| compound | symmetry | case | theory | remark | result |
|---|---|---|---|---|---|
| OsAl | Pm3̄m | Rh-for-Al substitution, chemical potentials bounded by the elemental phases or spontaneous vacancy formation, competing compounds not considered | RPBE on r²SCAN geometries | not checked against measurements | heat of solution of bulk rhodium at the Os-rich limit 1.13 eV; heat of solution of bulk rhodium at the Al-rich limit 1.86 eV |
| cubic Y2O3 | Ia-3 | Al on Y's site next to Zr on Y's site, charge 0, spin 1/2, on the Y site with 6 O at a mean 2.28 Å and the Y site with 6 O at a mean 2.28 Å, about C1 symmetry, nucleus: Zr with 6 O at 2.01 to 2.23 Å, part of the defect, 6.01 Å from the atom with the most spin | DD-PBE0 on HSE06 geometries | not checked against measurements; the sign means little, as η is near 1 | quadrupole interaction constant eQV_zz/h for zirconium-91 29.9 MHz |
| Ru at the fcc Rh Σ9 (221)[11̄0] symmetric tilt GB | - | segregation site: most compressed Rh, boundary area per solute atom = 0.87 nm² | r²SCAN | this method missed its lab check | solute binding energy relative to a substitutional site in bulk Rh, negative if bound 0.02 eV |
| La-doped antipolar orthorhombic Pbca ZrO₂ with 12.5% La on the cation sites and 3.12% charge-compensating O vacancies on the O sites | - | in-plane lattice fixed to the polar phase's (111) plane at +2% biaxial strain, most stable orientation of this phase, one Zr₂₈La₄O₆₂ special quasirandom structure | r²SCAN | not checked against measurements | energy difference ΔE w.r.t. the monoclinic (m) film -16.3 meV per formula unit |
| NO(ads) on PF₃-precovered Ru(0001) with a PF₃ areal density of 2.9 × 10^14 cm⁻² | - | 1.02 nm² of surface per periodic cell | rev-vdW-DF2 | this method missed its lab check on clean surfaces | adsorption energy, with more negative values meaning stronger binding -2.83 eV; coverage-induced change in adsorption energy from the clean surface (positive if weaker) 0.04 eV |
| wurtzite CdS | - | Re-for-Cd substitution | HSE | spin-orbit coupling matters here, and is left out; less sure for a partly filled d or f shell | (+3/+2) level relative to the valence band maximum 0.43 eV; (+3/+2) level's depth below the conduction band minimum 1.80 eV; (+2/+1) level relative to the valence band maximum 0.97 eV; (+2/+1) level's depth below the conduction band minimum 1.26 eV; (+1/0) level relative to the valence band maximum 1.91 eV; (+1/0) level's depth below the conduction band minimum 0.32 eV |
| (0001) surface of β-Si₃N₄ bearing 6.0 NH₂ and 6.0 NH per square nanometer | - | those unreacted N-H bonds that were held in place (23 per cell) around the step N-H* + SiHCl3 → N-SiHCl2* + HCl, cell covering 1.5 square nanometres | finite-field PBEsol | not checked against measurements; the product may have lower forms; each bond is taken as a local mode | post-reaction IR intensity summed over their stretching modes, with the field perpendicular to the surface 201 km/mol |
| reaction NiCp(NO)* → Ni(Cp)* + NO* on Al/Ni-terminated NiAl(110) precovered with 2.1 CH3CH(CH2)CH3 per nm² | - | 0.94 nm² of surface per periodic cell | RPBE//rev-vdW-DF2 | - | activation energy from the adsorbed reactant 0.72 eV; Ea,app (from the gas-phase reactant) 0.47 eV; ΔETS relative to the clean surface (gas-phase reference for both) 0.38 eV |
| TaN | Fm3̄m | freestanding 0.22-nm-thick (100)-oriented thin film, 1-atom-thick layer | PBEsol on rescaled r²SCAN geometries | - | highest atom-resolved magnetic moment 0.54 μB; lowest site magnetic moment (largest moment taken as positive) -0.04 μB; Σμ_i over all atoms in the 2-atom cell 0.50 μB |
| an O vacancy near the interface of Al2O3/SiO2 on Si(001) | - | 2.2 Å into the amorphous SiO2 from interface 3, the second interface of SiO2 with Al2O3, at a site bonded to 1 Al + 1 Si | HSE | one site in one model; a metastable level; this method missed its lab check | (+2/+1) charge transition level above the Si VBM 0.03 eV; thermodynamic transition level (+2/+1), energy below the conduction band minimum of Si 1.10 eV; thermodynamic transition level ε(+2/+1) relative to the valence band maximum of amorphous Al₂O₃ 3.20 eV; depth of the (+2/+1) defect level below the conduction band edge of amorphous Al₂O₃ 2.24 eV; thermodynamic transition level ε(+2/+1) relative to the valence band maximum of amorphous SiO₂ 3.68 eV; depth of the (+2/+1) defect level below the conduction band edge of amorphous SiO₂ 3.79 eV |
| wurtzite AlN | - | Os-for-Al substitution, total spin moment of 3 μB in the -2 charge state and 2 μB in the -3 charge state | r²SCAN | such values missed their lab check | lattice relaxation energy in charge state -2, starting from the relaxed structure of charge state -3 0.88 eV; Huang–Rhys factor S for relaxation in charge state -2 from the geometry of charge state -3 35; effective phonon energy ħΩ in charge state -2, along the -2/-3 configuration coordinate 20 meV; lattice relaxation energy in charge state -3, starting from the relaxed structure of charge state -2 0.92 eV; Huang–Rhys factor S for relaxation in charge state -3 from the geometry of charge state -2 31; effective phonon energy ħΩ in charge state -3, along the -2/-3 configuration coordinate 24 meV |
| N₂H₄* dissociation into NH₂NH* + H* on the Ir(211) surface at an acac coverage of 1.6 nm⁻² | - | 1.82 nm² cell, acac: acetylacetonate | harmonic transition-state theory on optB88-vdW//rev-vdW-DF2 | the same calculation in rev-vdW-DF2 missed its lab check on clean surfaces' barriers; the layer has a lower arrangement that the search missed; the layer rearranges into a lower form than its reference; the search may have missed a lower arrangement of the layer; any barrier to entering the layer is left out | log10(sr) at 300 °C, with sr the reactive sticking coefficient without blocking by the layer 0.0 |
| wurtzite ZnO | - | Pt-for-Zn substitution, charge -1, 1 unpaired electron, off-site Pt, no free-carrier scattering, direction-averaged | r²SCAN + T-matrix and Boltzmann transport | this method missed its lab check on dopants that give free carriers; the defect's scattering is probably a little low; leaves out scattering by the defect's spin or reorientation | lattice thermal conductivity κL (300 K, 1e17 defects/cm³) 47.9 W/(m·K); lattice thermal conductivity κL (300 K, 1e18 defects/cm³) 46.6 W/(m·K); lattice thermal conductivity κl (300 K, 1e19 defects/cm³) 38.8 W/(m·K); κ_latt(300 K) at a defect concentration of 1×10²⁰ cm⁻³ 19.9 W/(m·K); lattice thermal conductivity at 300 K for a defect concentration of 1 × 10²¹ cm⁻³ 5.98 W/(m·K) |
| gas-phase ligand-exchange reaction (η5-C5H5)Ni(C3H5) + SiCl(CH₃)₃ → (η5-C5H5)NiCl + Si(CH₂CHCH₂)(CH₃)₃ | - | - | PBE0-D3(BJ)//ωB97X-D3(BJ) | not checked against measurements | enthalpy of reaction at 298 K 31.4 kJ mol⁻¹ |
| reaction 1/2 [Cu(iPr-amd)]2(g) + 7/2 [AlH(CH3)2]2(g) → CuAl2(s) + Al(iPr-amd)(CH3)2(g) + 4 Al(CH3)3(g) + 7/2 H2(g) | - | iPr-amd: N,N'-diisopropylacetamidinate | ωB97M-V with measured sublimation enthalpies and rev-vdW-DF2's formation energy of the solid | this method missed its lab check | ΔH_rxn(298 K) -0.37 eV |
| amorphous InGaZnO_x (In/Ga/Zn molar ratio 2/1/1) | - | O atom (neighbours In at 2.01 Å (which has 4 O), In at 2.11 Å (6 O), In at 2.13 Å (6 O)), non-defective cell, melt-quench realization 7, spectrum broadened by 1 eV, photon energies calibrated using the experimental ZnO peak | r²SCAN with half a core hole | not checked against measurements; a learned potential made the glass | oxygen K-edge photoabsorption cross section at peak 1 of 3 1.03 Mb; peak absorption cross section at the oxygen K edge (2nd peak out of 3) 0.68 Mb; O K-edge XANES intensity at the top of peak 3 of 3 (as a cross section) 0.86 Mb |
| O-modified Al(111) (1.2 O nm⁻² added to the bare surface) | - | recoil ejection of Al from the surface, θ = 0° kick along the outward normal to Al, anchored by 9 Al-Al and 1 Al-O bonds, 0.76 Å below the highest atom, 0.83 nm² cell, 0 K | PBEsol on r²SCAN geometries | the same calculation in r2SCAN missed its lab check on differences between elements' cohesive energies | unrelaxed removal energy of neutral Al (all atoms fixed) 5.10 eV |
| rock salt ZnO with Li on 25% of the cation sites and Al on 25% of the cation sites | - | stress-free, one quasi-random Zn24Li12Al12O48 cell | GGA-PBEsol | the same calculation in r2SCAN+rVV10 missed its lab check | relative energy (wurtzite phase = 0) -1.3 meV per formula unit |
| gaseous TeCl(NiPr2) | - | name: chloro(diisopropylamido)tellurium | ωB97M-V//ωB97X-D3(BJ) | the ion is at best metastable | cation energy change on optimisation from the neutral molecule's geometry -0.46 eV |
| gaseous Ir(CH3C(O)O)F5 | - | - | ωB97M-V//ωB97X-D3(BJ) | - | ground-state multiplicity 4 |
| wurtzite GaN | P6₃mc | defect pair of a Li-for-Ga substitution and a P-for-N substitution, charge +1, spin 1/2, about C1 symmetry, nucleus: N with 1 Li at 1.88 Å and 3 Ga at 1.89 to 1.91 Å, 2.94 Å from the atom with the most spin, mean of 2 alike | HSE | this charge is never the stable one | ¹⁴N isotropic hyperfine coupling constant 12.7 MHz; dipolar hyperfine coupling T of ¹⁴N (A∥ = A_iso + 2T) 4.14 MHz; ¹⁴N quadrupole coupling constant e²qQ/h -1.72 MHz; η 0.14; integrated spin magnetization in the atom's Voronoi volume 0.080 electrons; PAW-sphere s spin population of the atom 0.005 electrons |
| W | Pm3̄n | diffusion of interstitial C | r²SCAN | this method missed its lab check on diffusivities | migration energy for three-dimensional diffusion excluding zero-point energy 0.81 eV; migration energy for three-dimensional diffusion including zero-point energy 0.78 eV |
| O vacancy near the interface of SiO2 on Si3N4 (model 2) | - | 2.2 Å deep in the a-SiO₂ layer measured from interface 1, bonded to 2 Si | TASK | one site in one model; the same calculation in HSE06 missed its lab check | thermodynamic transition level ε(0/-1) relative to the valence band maximum of amorphous Si₃N₄ 4.01 eV |
| Ru₂Al₃ | I4/mmm | La-for-Al substitution, energetically preferred site among the inequivalent ones | optB86b-vdW on r²SCAN geometries | not checked against measurements | dissolution energy of La with elemental bulk La and Al as reference states 2.97 eV |
| clean GaAs(110) | - | reaction TiCl4 → TiCl3* + Cl* (dissociative adsorption), cell cross-section 1.35 nm² parallel to the surface | transition-state theory on rev-vdW-DF2//r²SCAN+rVV10 | r2SCAN+rVV10 missed its lab check on barriers | log10 of the rate constant in s⁻¹ from the adsorbed state at 100 °C 10.0; log10 of the rate constant in s⁻¹ from the adsorbed state at 200 °C 10.6; log10 of the rate constant in s⁻¹ from the adsorbed state at 300 °C 11.0; log10 of the rate constant in s⁻¹ from the adsorbed state at 400 °C 11.3 |
| neutral Ge–Si bond hydrolysis in GeH₂F–SiH₃ (SiGe cluster model) in water | - | pure water, 3 explicit water molecules added, direct reaction, no adduct formed | ωB97M-V/C-PCM//B3LYP-D4 | this method missed its lab check; the change with temperature is unreliable; ωB97M-V's barriers for Ge and SiGe are far above those from measured etch rates | log10 of the per-bond transition state theory rate in s⁻¹ at 80 °C in pure H2O -14.8; log10 of the per-bond transition state theory rate in s⁻¹ at 160 °C in pure H2O -11.0 |
| polar orthorhombic (Pca21) Hf₀.₂₅Zr₀.₇₅O₂ with Sr on 6.25% of the cation sites and compensating vacancies on 3.12% of the O sites | - | fully relaxed Zr₂₃Hf₇Sr₂O₆₂ supercell, one special quasi-random structure | HSE | - | tr(ε^S)/3 (static, relative) 24.7; long-axis (a) static dielectric constant, strain-clamped 22.3; constant-strain static dielectric constant, b-axis component 24.7; εcc(0) at fixed strain, c being the polar axis 27.1 |
| gas-phase dissociative ionization e⁻ + MoOCl(NEtMe) → MoCl(NEtMe) + O⁺ + 2 e⁻ | - | - | CCSD(T)//ωB97X-D3(BJ) | not checked against measurements; some of this molecule's thresholds have a large triples correction; a ground state's spin is unsure | 0 K thermochemical limit for the reaction 20.14 eV |
| 3C-SiC | F4̄3m | Co-for-C substitution, q = +1, Co displaced from the lattice site on relaxation, similar to a vacancy–interstitial complex | PBEsol (partly with r²SCAN force constants) + T-matrix | not checked against measurements; the defect's scattering is probably a little low; a charged defect's resonance can depend on the cell's size; from a small supercell, whose images affect the defect strongly; rough, as a distortion around the defect is nearly unstable | first (lowest) phonon-scattering resonance frequency, from phase shifts, whether sharp or broad 2.1 THz |
| gaseous Mo(MeCp)(CO)2(NO) | - | name: dicarbonyl(methylcyclopentadienyl)(nitrosyl)molybdenum | binary-encounter-Bethe (BEB) theory on G0W0 levels//ωB97X-D3(BJ) | not checked against measurements | total EI cross section (50 eV) 27.5 Å²; total EI cross section (70 eV) 29.5 Å²; total EI cross section (100 eV) 29.1 Å²; total EI cross section (200 eV) 23.7 Å²; total EI cross section (500 eV) 14.2 Å²; total EI cross section (1000 eV) 8.67 Å² |
| first transition state in the aqueous cleavage of the Si-O bond of Si(OH)3-OHf(OH)3 (a cluster model of a silicate of Hf) by F⁻ | - | 3 further explicit waters, etchant at 1 mol/L, associative path; at this point: Si-F forms | B3LYP-D4/C-PCM | - | magnitude of the imaginary vibrational frequency 139 1/cm; forming bond–leaving group bond angle 87 degrees |
| CH₃C(CH₂)NC(CH₂)NC(CH₃)CH₃ adsorbed on η2-CuAl(001) terminated by Al and Cu (axes b < c < a) | - | - | rev-vdW-DF2 | this method missed its lab check | energy of formation from CH₄(g), NH₃(g) and H₂(g) 6.54 eV |